Simulation summary

1. orthorhombic rubidium europium iodide (Rb$_2$EuI$_4$) (Pbam): r2SCAN+rVV10 separation of the two highest valence bands in the VBM spin channel 0.00 eV, ΔE to VB top of opposite spin 2.69 eV
2. rhombohedral rubidium sodium mercury arsenide (Rb$_2$Na$_2$HgAs$_2$) (R$\bar{3}$m): r2SCAN+rVV10 modulus of the sodium nuclear quadrupole coupling e²Qq/h 3.58 MHz, highest Na NQR frequency 1.79 MHz, V$_{zz}$(As) 13.7 ×10²¹ V/m², arsenic electric field gradient (EFG) asymmetry parameter 0.00, modulus of the arsenic nuclear quadrupole coupling e²Qq/h 103 MHz, highest As NQR frequency 51.5 MHz
3. Ba2Pd3Ag (R-3m): r2SCAN dip position in the reflection spectrum 560 nm, reflectance at the dip minimum 42 %
4. orthorhombic Ti-Co compound TiCo$_5$ (Cmmm): r2SCAN dip position in the reflection spectrum 600 nm, reflectance at the dip minimum 58 %
5. trigonal calcium neptunium titanium oxide (CaNpTiO$_6$) (P$\bar{3}$1c): HSE06 computed E$_g$ 3.60 eV
6. Cu2CoTi3(PO4)6 (P1): r2SCAN+U computed E$_g$ 0.00 eV
7. tetragonal strontium calcium oxide (SrCaO$_2$) (P4/mmm): HSE06 computed direct gap E$_g$^dir 4.94 eV, computed band gap in the presence of spin-orbit coupling 4.91 eV
8. tetragonal Sc-Co-Rh compound Sc$_5$Co$_4$Rh (P4/mmm): r2SCAN ρλ along the worst axis 44.1 ×10⁻¹⁶ Ω m²